We ran DD-r2SCAN on a tin-vacancy complex (Va_{Si}–Sn_{Si}) in diamond cubic silicon (Fd-3m, #227) (spin state with total moment 1 μB for defect charge +1 and 2 μB for defect charge 0) (remark: it has rearranged away from the named sites; the spin is unsure; such values missed their lab check) and found that its emission linewidth at 0 K for electron capture by the +1 charge state is 0.07 eV and its photoluminescence linewidth at 0 K for recombination of a valence-band hole with the defect in charge state 0 is 0.06 eV. We ran DD-r2SCAN on an iridium-on-hafnium substitution in monoclinic hafnium dioxide (P2₁/c, #14) (total spin moment of 0 μB in the -5 charge state and 1 μB in the -6 charge state, with a metastable structure in the -5 charge state) (remark: the same atoms are lower as another defect; an unsure charge correction; the host also self-traps holes; such values missed their lab check) and found that its photoluminescence linewidth at 0 K for recombination of a valence-band hole with the defect in charge state -6 is 0.46 eV. When a manganese-on-silicon substitution in 4H-silicon carbide (P6₃mc, #186) (at the h site of Si, total magnetic moment 4 μ_B for q = -1 and 5 μ_B for q = -2) is calculated with HSE06 (remark: such values missed their lab check), the emission linewidth at 0 K for electron capture by the -1 charge state is 0.41 eV and the photoluminescence linewidth at 0 K for recombination of a valence-band hole with the defect in charge state -2 is 0.36 eV. When a vanadium-on-silicon substitution in beta-silicon nitride (spin state with total moment 0 μB for defect charge +1 and 1 μB for defect charge 0) is calculated with DD-r2SCAN (remark: such values missed their lab check), the emission linewidth at 0 K for electron capture by the +1 charge state is 0.66 eV.